DFT results

| Compound | Space group | Functional | V/N [Å3/atom] |
|---|---|---|---|
| K6NaCaSc(CN2)6 | P2/m, monoclinic | r²SCAN | 15.3 |